Rb₂Te₂ (space group Pbam) was studied in r²SCAN+rVV10, where its modulus of rigidity (G) equals 11 GPa and its elastic modulus equals 27 GPa.